Relaxed structures from a DFT study of a regular O atom near the interface of amorphous Al2O3 on SnO(001)

They can include metastable forms and reference structures, such as a clean host or a free molecule. Learned potentials proposed many of the starting structures, and made any amorphous part.

A reaction's end (Al50HO123Sn48, charge +1), relaxed in r2SCAN+rVV10:
222
Lattice="10.7281 0 0 0 10.7281 0 0 0 28.4067" pbc="T T T"
Sn 1.765 2.022 1.732
Sn 7.101 1.957 1.694
Sn 4.543 4.609 1.686
Sn 9.962 4.722 1.661
Sn 7.158 7.366 1.664
Sn 9.706 10.114 1.679
Sn 1.831 7.429 1.856
Sn 4.303 9.989 1.899
O 8.563 3.358 2.718
O 0.317 0.733 2.845
O 5.923 5.944 2.83
O 3.236 6.016 2.815
O 8.607 6.046 2.797
O 0.354 8.792 2.82
O 5.67 0.578 2.866
O 3.199 3.328 2.914
O 5.876 3.259 2.943
O 0.505 3.416 2.947
O 0.572 6.106 2.921
O 5.718 8.621 2.852
O 8.409 8.732 2.884
O 2.979 0.653 2.991
O 8.34 0.697 2.966
O 3.036 8.674 3.156
Sn 9.783 2.059 4.003
Sn 1.875 4.69 4.044
Sn 7.263 4.653 3.956
Sn 9.817 7.403 3.992
Sn 7.067 10.021 4.037
Sn 4.454 1.982 4.072
Sn 4.53 7.258 4.06
Sn 1.609 10.098 4.095
Sn 1.788 1.922 6.525
Sn 7.146 1.9 6.518
Sn 4.575 4.565 6.522
Sn 9.939 4.612 6.508
Sn 1.828 7.287 6.521
Sn 7.192 7.269 6.515
Sn 4.396 9.93 6.527
Sn 9.756 9.971 6.52
O 5.733 0.534 7.636
O 0.372 0.59 7.639
O 8.576 3.255 7.608
O 3.242 5.919 7.632
O 8.605 5.94 7.648
O 0.398 8.636 7.624
O 5.768 8.584 7.637
O 3.047 0.554 7.701
O 8.409 0.578 7.728
O 3.209 3.235 7.653
O 5.891 3.218 7.743
O 0.52 3.273 7.724
O 5.929 5.901 7.693
O 0.567 5.955 7.706
O 8.453 8.617 7.729
O 3.091 8.597 7.762
Sn 4.473 1.877 8.818
Sn 9.832 1.917 8.8
Sn 1.896 4.594 8.808
Sn 7.266 4.575 8.803
Sn 4.514 7.24 8.811
Sn 9.876 7.278 8.809
Sn 7.078 9.939 8.816
Sn 1.714 9.953 8.812
Sn 9.977 4.44 11.241
Sn 1.821 1.784 11.263
Sn 7.153 1.811 11.329
Sn 4.664 4.487 11.283
Sn 1.932 7.199 11.282
Sn 7.154 7.206 11.293
Sn 9.754 9.918 11.274
Sn 4.401 9.857 11.364
O 3.283 3.122 12.343
O 8.664 5.835 12.35
O 0.355 0.496 12.371
O 8.624 3.15 12.395
O 0.635 5.847 12.441
O 3.309 5.822 12.388
O 0.396 8.525 12.362
O 3.036 0.47 12.53
O 5.73 0.474 12.477
O 8.396 0.455 12.518
O 0.583 3.153 12.477
O 5.993 5.835 12.496
O 5.789 8.533 12.471
O 5.937 3.158 12.574
O 3.092 8.503 12.613
O 8.469 8.493 12.571
Sn 9.91 7.157 13.344
Sn 1.999 4.442 13.502
Sn 9.875 1.832 13.616
Sn 7.314 4.492 13.624
Sn 1.696 9.889 13.645
Sn 4.475 1.825 13.658
Sn 4.536 7.146 13.682
Sn 7.082 9.875 13.65
O 10.505 4.532 15.544
Al 10.398 6.489 15.854
O 1.506 6.252 16.04
Al 1.417 4.504 16.421
O 3.069 8.788 16.438
O 0.078 8.172 16.672
O 8.93 5.955 16.901
Al 1.869 7.695 16.946
O 2.544 3.381 16.976
Al 9.584 4.287 17.012
O 0.513 1.452 17.349
O 8.789 10.65 17.398
O 8.626 2.927 17.559
Al 3.844 9.78 17.586
O 5.815 4.127 17.66
Al 9.95 9.278 17.702
Al 2.133 1.945 17.818
O 3.378 0.686 17.921
Al 9.644 1.46 17.902
O 0.312 4.67 17.98
O 5.675 9.429 17.955
Al 7.163 10.454 18.208
Al 6.959 3.072 18.373
Al 8.362 6.509 18.447
O 8.601 8.278 18.361
O 4.368 6.696 18.513
O 6.628 1.356 18.73
O 1.715 7.102 18.654
O 6.746 6.67 18.936
Al 5.685 5.195 19.033
Al 5.514 7.94 18.997
O 3.121 9.291 19.143
O 0.041 9.523 19.248
Al 0.517 5.842 19.338
H 8.593 8.421 19.344
O 9.52 1.261 19.64
O 2.174 1.928 19.686
O 9.481 5.969 19.664
Al 3.219 6.17 19.712
Al 3.021 0.273 19.846
O 7.088 4.147 19.805
O 7.616 10.161 19.918
Al 1.61 8.565 19.966
O 1.905 4.989 20.15
Al 6.404 0.85 20.526
O 4.558 5.177 20.463
Al 9.562 10.195 20.46
O 4.561 0.619 20.686
O 5.655 8.436 20.719
Al 2.084 3.304 20.806
O 0.509 7.27 20.771
O 2.957 7.378 21.041
Al 9.96 2.079 21.109
O 8.886 8.474 21.139
O 1.904 10.008 21.1
O 6.212 2.365 21.445
Al 9.422 6.655 21.378
Al 7.198 9.042 21.54
O 0.552 3.108 21.59
Al 7.23 3.946 21.597
O 3.534 3.202 21.817
O 10.069 0.45 21.864
O 8.825 3.196 21.854
O 7.848 5.843 21.909
Al 4.422 7.956 21.927
Al 4.593 1.838 22.004
O 6.909 0.007 22.101
Al 1.449 6.474 22.122
Al 4.319 4.878 22.262
O 10.567 5.622 22.412
O 4.973 6.539 22.744
Al 2.087 9.533 22.775
O 2.607 5.332 22.911
Al 10.091 3.939 22.976
O 6.003 4.376 23.033
O 3.845 9.252 22.981
O 6.944 8.273 23.104
Al 6.714 6.376 23.171
O 1.459 7.902 23.245
Al 10.5 0.619 23.602
O 4.37 1.107 23.58
Al 7.379 0.647 23.65
O 10.495 2.345 23.938
O 1.371 10.672 23.862
O 7.272 2.308 24.141
O 8.939 10.706 24.142
O 9.083 4.433 24.373
Al 4.645 10.004 24.396
O 3.98 3.71 24.648
Al 5.846 3.391 24.705
Al 2.633 4.863 24.652
O 6.397 10.428 24.833
O 7.129 6.658 24.87
Al 6.924 8.471 24.923
Al 1.419 7.488 24.963
Al 3.717 1.86 25.125
O 1.047 4.34 25.209
O 5.123 8.427 25.254
O 2.865 6.478 25.416
Al 8.362 3.013 25.467
O 10.642 6.759 25.476
Al 0.476 2.588 25.6
O 2.081 1.878 25.734
Al 10.057 5.065 25.731
O 3.588 10.651 25.668
O 1.405 8.954 25.834
Al 1.677 0.039 25.856
O 5.279 2.071 25.908
O 6.96 4.055 25.933
Al 9.079 10.623 25.939
O 10.675 0.625 25.956
O 8.45 8.891 26.045
Al 4.298 7.242 26.313
O 8.008 1.22 26.426
Al 7.041 5.74 26.38
Al 6.303 0.777 26.453
O 9.836 3.352 26.474
Al 9.569 7.581 26.701
O 8.751 6.001 26.882
O 5.515 6.247 27.003
O 3.405 8.275 27.441
Al 3.869 10.028 27.452
Al 1.583 8.711 27.633
O 5.525 10.515 27.597
O 2.106 10.438 27.717
O 10.658 8.182 27.905

A reaction's end (Al50HO123Sn48, charge +1), relaxed in r2SCAN+rVV10:
222
Lattice="10.7281 0 0 0 10.7281 0 0 0 28.4067" pbc="T T T"
Sn 1.755 2.043 1.726
Sn 7.091 1.98 1.684
Sn 4.529 4.635 1.681
Sn 9.951 4.739 1.656
Sn 7.151 7.387 1.657
Sn 9.702 10.131 1.673
Sn 1.823 7.451 1.855
Sn 4.295 10.014 1.893
O 8.55 3.376 2.712
O 0.308 0.75 2.838
O 3.226 6.04 2.814
O 5.913 5.969 2.822
O 8.597 6.064 2.789
O 5.711 8.647 2.841
O 0.348 8.809 2.818
O 5.662 0.604 2.857
O 8.334 0.713 2.947
O 5.863 3.284 2.93
O 0.493 3.432 2.94
O 3.186 3.351 2.905
O 0.562 6.123 2.911
O 8.403 8.749 2.876
O 2.971 0.677 2.983
O 3.031 8.7 3.147
Sn 7.251 4.674 3.95
Sn 9.772 2.076 3.996
Sn 1.862 4.71 4.04
Sn 9.807 7.42 3.988
Sn 7.061 10.042 4.028
Sn 4.445 2.007 4.065
Sn 4.524 7.284 4.055
Sn 1.603 10.12 4.092
Sn 1.777 1.944 6.521
Sn 7.136 1.924 6.513
Sn 4.562 4.59 6.518
Sn 9.926 4.633 6.504
Sn 1.818 7.309 6.516
Sn 7.182 7.293 6.511
Sn 4.387 9.955 6.522
Sn 9.747 9.992 6.516
O 0.363 0.61 7.632
O 5.724 0.56 7.629
O 3.196 3.258 7.647
O 8.562 3.277 7.604
O 3.229 5.942 7.628
O 8.593 5.962 7.642
O 5.76 8.609 7.63
O 0.39 8.655 7.617
O 3.038 0.577 7.694
O 8.401 0.599 7.718
O 5.878 3.244 7.735
O 0.507 3.292 7.717
O 5.916 5.926 7.685
O 0.554 5.975 7.697
O 8.445 8.639 7.722
O 3.083 8.62 7.753
Sn 4.462 1.901 8.813
Sn 9.821 1.938 8.795
Sn 1.882 4.615 8.804
Sn 7.252 4.599 8.799
Sn 4.504 7.265 8.807
Sn 9.866 7.3 8.804
Sn 1.706 9.975 8.808
Sn 7.07 9.964 8.811
Sn 9.961 4.457 11.238
Sn 1.81 1.805 11.259
Sn 7.141 1.838 11.33
Sn 4.646 4.508 11.287
Sn 1.923 7.211 11.276
Sn 7.142 7.229 11.288
Sn 9.743 9.938 11.266
Sn 4.394 9.88 11.358
O 3.267 3.141 12.344
O 8.648 5.856 12.34
O 0.388 8.54 12.348
O 0.348 0.51 12.361
O 8.608 3.173 12.4
O 3.293 5.84 12.395
O 0.618 5.86 12.43
O 3.026 0.489 12.524
O 5.718 0.501 12.473
O 8.388 0.476 12.507
O 0.567 3.168 12.469
O 5.978 5.861 12.491
O 5.78 8.557 12.464
O 5.921 3.184 12.576
O 3.084 8.524 12.599
O 8.462 8.515 12.562
Sn 9.9 7.174 13.333
Sn 1.977 4.457 13.513
Sn 9.866 1.849 13.616
Sn 7.3 4.519 13.626
Sn 1.684 9.906 13.63
Sn 7.074 9.897 13.648
Sn 4.462 1.845 13.655
Sn 4.526 7.17 13.677
O 10.474 4.547 15.623
Al 10.385 6.507 15.843
O 1.488 6.257 16.062
O 3.071 8.807 16.432
Al 1.373 4.52 16.499
O 0.085 8.213 16.641
O 8.93 6.057 16.904
Al 1.857 7.727 16.923
O 2.527 3.418 17.05
Al 9.527 4.394 17.101
O 8.825 0.095 17.277
O 0.546 1.452 17.408
Al 9.771 9.332 17.467
O 8.646 2.977 17.595
Al 3.92 9.769 17.552
O 5.821 4.056 17.698
O 8.257 8.552 17.836
O 3.348 0.636 17.944
Al 9.66 1.523 17.91
Al 2.151 1.95 17.854
O 5.671 9.384 17.925
O 0.279 4.721 18.059
Al 7.292 10.213 18.142
Al 8.334 6.882 18.335
Al 6.971 2.983 18.378
O 4.404 6.581 18.543
O 1.76 7.156 18.633
O 6.695 1.241 18.694
Al 5.802 5.163 19.047
O 6.767 6.695 18.965
Al 5.462 7.925 19.005
O 3.36 9.217 19.164
O 10.466 9.385 19.198
Al 0.543 5.938 19.345
H 10.45 8.465 19.549
O 9.526 1.221 19.644
O 9.501 6.337 19.562
O 2.221 1.903 19.719
Al 3.09 0.244 19.815
O 7.161 4.093 19.796
Al 3.348 5.993 19.77
O 7.624 10.085 19.934
Al 2.023 8.385 20.042
O 1.925 4.978 20.162
Al 6.435 0.791 20.464
O 4.668 5.065 20.524
Al 9.409 10.182 20.508
O 4.598 0.574 20.678
O 0.65 7.329 20.749
O 5.672 8.382 20.739
Al 2.102 3.278 20.828
O 1.965 9.921 21.024
Al 9.979 2.049 21.102
O 3.106 7.283 21.05
O 8.929 8.496 21.331
O 6.241 2.313 21.413
Al 9.343 6.691 21.365
Al 7.196 8.994 21.547
O 0.561 3.094 21.589
Al 7.239 3.888 21.573
O 3.548 3.144 21.845
O 8.84 3.165 21.848
O 10.086 0.428 21.86
O 7.827 5.825 21.89
Al 4.635 1.787 21.986
Al 4.534 7.899 22.017
Al 1.44 6.427 22.125
O 6.933 10.701 22.092
Al 4.34 4.789 22.322
O 10.536 5.621 22.307
Al 2.1 9.499 22.744
O 4.957 6.443 22.838
Al 10.094 3.924 22.945
O 2.583 5.274 22.908
O 6.055 4.314 23.041
O 3.855 9.215 22.985
O 6.823 8.229 23.098
Al 6.716 6.303 23.191
O 1.495 7.861 23.23
Al 7.398 0.611 23.638
Al 10.512 0.593 23.598
O 4.407 1.07 23.57
O 1.393 10.648 23.819
O 10.502 2.325 23.928
O 7.304 2.269 24.14
O 8.954 10.669 24.134
O 9.117 4.426 24.355
Al 4.663 9.977 24.392
O 4.013 3.697 24.614
Al 5.884 3.354 24.702
Al 2.651 4.837 24.657
O 6.416 10.397 24.829
O 7.17 6.635 24.869
Al 6.923 8.441 24.922
Al 1.448 7.466 24.955
Al 3.743 1.83 25.103
O 1.069 4.318 25.218
O 5.13 8.403 25.268
O 2.886 6.451 25.417
Al 8.396 2.981 25.451
O 10.665 6.738 25.456
Al 0.496 2.565 25.581
O 2.103 1.857 25.7
Al 10.082 5.042 25.727
O 3.609 10.633 25.661
Al 1.703 0.017 25.839
O 1.437 8.935 25.816
O 10.698 0.596 25.921
O 5.299 2.049 25.898
O 6.997 4.027 25.923
Al 9.098 10.591 25.928
O 8.46 8.861 26.032
Al 4.314 7.215 26.322
Al 6.326 0.752 26.446
O 8.033 1.189 26.424
Al 7.071 5.711 26.378
O 9.859 3.325 26.46
Al 9.587 7.559 26.681
O 8.782 5.974 26.875
O 5.54 6.216 26.991
O 3.421 8.255 27.445
Al 3.886 10.011 27.451
Al 1.598 8.698 27.625
O 5.543 10.494 27.589
O 2.12 10.424 27.699
O 10.67 8.174 27.879

A reaction's end (Al50HO123Sn48, charge +1), relaxed in r2SCAN+rVV10:
222
Lattice="10.7281 0 0 0 10.7281 0 0 0 28.4067" pbc="T T T"
Sn 1.759 2.02 1.725
Sn 7.097 1.958 1.683
Sn 4.535 4.609 1.677
Sn 9.959 4.723 1.655
Sn 7.155 7.366 1.656
Sn 9.704 10.112 1.672
Sn 1.823 7.428 1.853
Sn 4.296 9.986 1.889
O 8.557 3.359 2.705
O 5.664 0.578 2.849
O 0.312 0.732 2.84
O 5.918 5.944 2.818
O 3.23 6.015 2.806
O 8.602 6.047 2.788
O 5.712 8.622 2.84
O 0.35 8.79 2.818
O 3.193 3.325 2.904
O 5.872 3.258 2.93
O 0.5 3.414 2.937
O 0.566 6.104 2.916
O 8.403 8.731 2.876
O 2.975 0.65 2.979
O 8.336 0.698 2.952
O 3.032 8.672 3.144
Sn 7.258 4.653 3.947
Sn 9.777 2.059 3.995
Sn 1.87 4.687 4.038
Sn 9.81 7.403 3.99
Sn 7.062 10.022 4.027
Sn 4.451 1.98 4.061
Sn 4.527 7.257 4.052
Sn 1.607 10.097 4.091
Sn 1.782 1.923 6.524
Sn 7.141 1.909 6.516
Sn 4.573 4.566 6.521
Sn 9.937 4.62 6.507
Sn 1.831 7.288 6.52
Sn 7.194 7.278 6.514
Sn 4.395 9.931 6.525
Sn 9.755 9.98 6.519
O 5.729 0.54 7.629
O 0.368 0.594 7.642
O 3.204 3.232 7.647
O 8.57 3.268 7.603
O 3.243 5.917 7.631
O 8.607 5.953 7.646
O 0.401 8.64 7.614
O 5.771 8.59 7.635
O 3.043 0.551 7.694
O 8.406 0.59 7.722
O 5.886 3.224 7.745
O 0.515 3.277 7.718
O 5.93 5.906 7.682
O 0.568 5.959 7.704
O 8.456 8.629 7.726
O 3.095 8.594 7.76
Sn 4.468 1.878 8.816
Sn 9.827 1.927 8.8
Sn 1.894 4.594 8.807
Sn 7.263 4.585 8.802
Sn 4.518 7.241 8.81
Sn 9.879 7.288 8.807
Sn 7.078 9.95 8.815
Sn 1.715 9.953 8.811
Sn 9.977 4.458 11.248
Sn 1.815 1.785 11.268
Sn 7.143 1.833 11.34
Sn 4.664 4.486 11.294
Sn 1.949 7.191 11.282
Sn 7.166 7.223 11.297
Sn 9.755 9.938 11.273
Sn 4.409 9.857 11.369
O 3.274 3.112 12.342
O 0.416 8.534 12.331
O 0.349 0.503 12.388
O 8.614 3.178 12.401
O 3.318 5.812 12.403
O 0.645 5.852 12.443
O 8.674 5.865 12.356
O 3.03 0.46 12.526
O 5.724 0.486 12.482
O 8.392 0.483 12.514
O 0.572 3.159 12.477
O 6.003 5.844 12.486
O 5.805 8.542 12.479
O 5.928 3.17 12.6
O 3.109 8.494 12.613
O 8.489 8.526 12.568
Sn 9.93 7.183 13.339
Sn 1.994 4.437 13.517
Sn 9.867 1.849 13.62
Sn 7.315 4.515 13.635
Sn 1.7 9.882 13.64
Sn 4.465 1.825 13.665
Sn 4.549 7.147 13.689
Sn 7.09 9.892 13.657
O 10.529 4.603 15.584
Al 10.461 6.559 15.845
O 1.567 6.292 16.029
O 3.169 8.835 16.435
Al 1.434 4.559 16.477
O 0.169 8.219 16.665
O 8.99 6.099 16.899
Al 1.956 7.742 16.923
Al 9.567 4.426 17.045
O 2.653 3.556 17.085
O 0.654 1.631 17.23
O 8.96 0.072 17.391
O 8.656 3.004 17.507
Al 9.924 9.289 17.624
Al 3.94 9.828 17.595
Al 9.776 1.612 17.747
O 5.853 4.013 17.7
Al 2.257 2.048 17.8
O 3.46 0.747 17.922
O 0.316 4.737 18.015
O 8.369 8.531 17.976
O 5.73 9.424 18.021
Al 7.409 10.192 18.234
Al 7.019 2.965 18.396
Al 8.396 6.829 18.377
O 4.419 6.69 18.484
O 1.78 7.131 18.627
O 6.796 1.206 18.791
Al 5.775 5.117 19.047
O 6.809 6.617 18.953
Al 5.584 7.895 18.975
O 3.123 9.351 19.113
O 0.013 9.504 19.214
Al 0.534 5.94 19.331
O 9.723 1.514 19.52
O 9.464 6.102 19.607
O 2.194 1.968 19.676
Al 3.267 6.168 19.673
Al 3.032 0.311 19.82
O 7.105 4.027 19.851
Al 1.691 8.568 19.946
O 7.932 10.088 20.017
O 1.906 5.042 20.181
Al 9.691 10.57 20.17
O 4.582 5.148 20.437
Al 6.401 0.809 20.527
O 4.562 0.615 20.684
O 0.572 7.307 20.735
O 5.752 8.436 20.693
Al 2.118 3.342 20.802
O 3.027 7.402 20.994
H 9.737 8.339 20.963
Al 10.024 2.211 21.083
O 1.899 10.021 21.081
Al 9.276 6.323 21.403
O 6.231 2.291 21.507
O 8.926 8.118 21.462
Al 7.297 9.007 21.543
Al 7.201 3.852 21.647
O 0.634 3.123 21.671
O 10.068 0.527 21.752
O 3.559 3.191 21.809
O 8.867 3.228 21.873
O 7.733 5.675 21.938
Al 4.486 7.97 21.892
Al 4.588 1.81 22.021
Al 1.457 6.453 22.072
O 6.886 10.671 22.084
Al 4.311 4.867 22.234
O 10.569 5.56 22.37
O 4.955 6.522 22.714
Al 2.092 9.5 22.748
O 2.603 5.308 22.89
O 3.855 9.239 22.953
Al 10.15 3.896 23.053
O 5.929 4.321 23.071
O 6.924 8.217 23.086
Al 6.657 6.32 23.194
O 1.471 7.863 23.22
Al 10.485 0.587 23.501
Al 7.36 0.62 23.622
O 4.348 1.078 23.589
O 1.331 10.627 23.827
O 10.455 2.281 23.951
O 7.255 2.28 24.125
O 8.939 10.671 24.077
O 9.066 4.405 24.378
Al 4.631 9.971 24.388
Al 2.606 4.817 24.628
Al 5.808 3.349 24.722
O 3.935 3.656 24.692
O 6.391 10.387 24.807
O 7.105 6.616 24.872
Al 1.406 7.45 24.939
Al 6.907 8.432 24.905
Al 3.692 1.818 25.141
O 0.998 4.28 25.123
O 5.104 8.386 25.236
O 2.841 6.428 25.404
Al 8.341 2.971 25.462
O 10.633 6.713 25.462
Al 0.441 2.511 25.61
O 2.054 1.829 25.739
Al 10.035 5.026 25.739
O 3.566 10.607 25.66
O 1.387 8.911 25.818
O 5.266 2.017 25.912
O 6.941 4.011 25.936
Al 9.076 10.582 25.888
Al 1.652 10.721 25.857
O 10.659 0.584 25.985
O 8.444 8.854 26.003
Al 4.278 7.198 26.297
Al 6.299 0.723 26.44
O 8.001 1.175 26.384
Al 7.022 5.698 26.383
O 9.82 3.315 26.475
Al 9.556 7.547 26.68
O 8.735 5.968 26.872
O 5.492 6.204 26.992
O 3.388 8.229 27.426
Al 3.856 9.979 27.447
Al 1.567 8.664 27.625
O 5.522 10.447 27.568
O 2.092 10.389 27.71
O 10.639 8.141 27.889

A reaction's end (Al50HO123Sn48, charge +1), relaxed in r2SCAN+rVV10:
222
Lattice="10.7281 0 0 0 10.7281 0 0 0 28.4067" pbc="T T T"
Sn 1.757 2.023 1.723
Sn 7.092 1.956 1.682
Sn 4.535 4.611 1.678
Sn 9.957 4.721 1.653
Sn 7.156 7.364 1.655
Sn 9.703 10.112 1.67
Sn 1.829 7.431 1.854
Sn 4.298 9.989 1.891
O 8.553 3.356 2.704
O 0.309 0.733 2.837
O 5.92 5.944 2.819
O 3.233 6.019 2.81
O 8.604 6.044 2.789
O 5.716 8.621 2.84
O 0.352 8.793 2.815
O 5.662 0.579 2.858
O 3.189 3.33 2.903
O 5.867 3.259 2.931
O 0.496 3.415 2.939
O 0.57 6.106 2.911
O 8.408 8.729 2.875
O 2.971 0.655 2.979
O 8.333 0.694 2.95
O 3.035 8.677 3.15
Sn 7.257 4.651 3.946
Sn 9.774 2.058 3.993
Sn 1.868 4.689 4.037
Sn 9.813 7.402 3.986
Sn 7.063 10.02 4.027
Sn 4.446 1.983 4.063
Sn 4.53 7.259 4.053
Sn 1.605 10.1 4.089
Sn 1.779 1.924 6.52
Sn 7.137 1.902 6.512
Sn 4.571 4.566 6.517
Sn 9.935 4.613 6.503
Sn 1.829 7.288 6.516
Sn 7.193 7.27 6.51
Sn 4.391 9.931 6.521
Sn 9.752 9.973 6.515
O 5.724 0.536 7.631
O 0.363 0.591 7.635
O 3.201 3.236 7.645
O 8.567 3.257 7.599
O 3.242 5.92 7.629
O 8.605 5.942 7.645
O 0.398 8.636 7.614
O 5.768 8.585 7.627
O 3.038 0.555 7.692
O 8.401 0.579 7.718
O 5.882 3.22 7.739
O 0.511 3.273 7.72
O 5.929 5.902 7.684
O 0.567 5.956 7.698
O 8.453 8.618 7.724
O 3.092 8.598 7.758
Sn 4.463 1.878 8.813
Sn 9.823 1.919 8.794
Sn 1.891 4.595 8.804
Sn 7.261 4.577 8.799
Sn 4.516 7.242 8.806
Sn 9.877 7.28 8.803
Sn 7.074 9.941 8.81
Sn 1.71 9.954 8.808
Sn 9.977 4.437 11.238
Sn 1.81 1.788 11.265
Sn 7.139 1.814 11.328
Sn 4.656 4.487 11.292
Sn 1.946 7.19 11.281
Sn 7.156 7.208 11.29
Sn 9.747 9.923 11.264
Sn 4.397 9.856 11.364
O 3.271 3.12 12.345
O 8.671 5.837 12.344
O 0.405 8.525 12.335
O 0.343 0.495 12.367
O 8.611 3.153 12.386
O 0.644 5.843 12.435
O 3.316 5.818 12.409
O 3.023 0.467 12.527
O 5.715 0.478 12.48
O 8.384 0.458 12.506
O 0.572 3.154 12.483
O 6 5.837 12.494
O 5.793 8.534 12.464
O 5.925 3.159 12.584
O 3.098 8.501 12.616
O 8.476 8.498 12.564
Sn 9.921 7.161 13.324
Sn 1.99 4.436 13.526
Sn 9.861 1.83 13.616
Sn 7.314 4.493 13.62
Sn 1.687 9.886 13.636
Sn 4.463 1.823 13.658
Sn 4.544 7.15 13.686
Sn 7.08 9.877 13.651
O 10.507 4.546 15.625
Al 10.407 6.523 15.832
O 1.499 6.262 16.087
O 3.057 8.832 16.435
Al 1.367 4.539 16.545
O 0.076 8.193 16.664
O 8.869 6.032 16.795
Al 1.862 7.737 16.948
Al 9.487 4.376 17.039
O 2.583 3.584 17.216
O 8.893 0.111 17.323
O 0.565 1.691 17.346
O 8.613 2.982 17.588
Al 9.84 9.336 17.577
Al 3.848 9.825 17.582
O 5.81 4.068 17.699
O 8.232 8.605 17.769
O 3.37 0.733 17.93
Al 9.7 1.566 17.911
Al 2.186 2.049 17.881
O 5.622 9.444 17.987
O 0.157 4.761 18.095
Al 8.197 6.924 18.112
Al 7.309 10.256 18.149
Al 6.958 3.001 18.397
O 4.353 6.695 18.508
O 6.705 1.254 18.715
O 1.721 7.133 18.661
O 6.732 6.689 18.907
Al 5.737 5.173 19.041
Al 5.477 7.952 18.995
O 3.074 9.323 19.122
O 10.612 9.347 19.214
Al 0.544 5.931 19.354
O 9.472 6.657 19.414
H 9.756 7.6 19.543
O 9.599 1.251 19.634
O 2.181 1.934 19.738
Al 3.25 6.142 19.718
Al 3.013 0.283 19.843
O 7.125 4.132 19.816
O 7.682 10.084 19.937
Al 1.62 8.559 19.955
O 1.896 5.006 20.177
Al 6.422 0.781 20.471
O 4.584 5.158 20.463
Al 9.524 10.147 20.463
O 4.562 0.58 20.672
O 5.661 8.412 20.724
Al 2.099 3.314 20.846
O 0.526 7.236 20.8
O 2.972 7.362 21.042
Al 9.995 2.052 21.114
O 1.854 9.984 21.091
O 6.235 2.312 21.409
O 8.963 8.516 21.375
Al 7.217 9.013 21.546
O 0.575 3.096 21.638
Al 7.239 3.875 21.587
Al 9.419 6.758 21.568
O 3.573 3.177 21.816
O 8.852 3.182 21.842
O 10.062 0.43 21.863
O 7.883 5.869 21.904
Al 4.444 7.933 21.941
Al 4.622 1.794 21.984
Al 1.492 6.433 22.119
O 6.889 10.702 22.092
Al 4.345 4.841 22.26
O 10.571 5.605 22.405
O 4.966 6.5 22.755
Al 2.072 9.499 22.767
O 2.62 5.282 22.904
Al 10.103 3.906 22.983
O 6.042 4.351 23.01
O 3.831 9.228 22.976
O 6.887 8.246 23.105
Al 6.711 6.346 23.166
O 1.462 7.858 23.243
Al 7.378 0.608 23.636
Al 10.488 0.579 23.593
O 4.382 1.079 23.567
O 1.361 10.637 23.858
O 10.467 2.304 23.951
O 7.278 2.273 24.124
O 8.934 10.665 24.143
O 9.089 4.412 24.367
Al 4.646 9.973 24.386
O 4 3.684 24.631
Al 2.643 4.825 24.649
Al 5.859 3.353 24.699
O 6.397 10.398 24.829
O 7.141 6.629 24.862
Al 6.915 8.443 24.923
Al 1.424 7.454 24.965
Al 3.724 1.825 25.111
O 1.048 4.304 25.187
O 5.116 8.397 25.253
O 2.868 6.44 25.413
Al 8.374 2.974 25.454
O 10.642 6.728 25.471
Al 0.475 2.55 25.598
O 2.086 1.85 25.715
Al 10.059 5.034 25.732
O 3.591 10.624 25.658
Al 1.679 0.007 25.849
O 1.413 8.921 25.83
O 5.284 2.041 25.9
O 6.972 4.021 25.92
Al 9.081 10.591 25.938
O 10.678 0.593 25.965
O 8.446 8.859 26.045
Al 4.299 7.21 26.311
Al 6.307 0.746 26.445
O 8.012 1.194 26.417
Al 7.048 5.707 26.37
O 9.842 3.325 26.471
Al 9.568 7.552 26.698
O 8.754 5.97 26.878
O 5.52 6.212 26.989
O 3.409 8.245 27.44
Al 3.874 9.998 27.444
Al 1.586 8.684 27.633
O 5.531 10.482 27.587
O 2.111 10.411 27.708
O 10.658 8.156 27.897
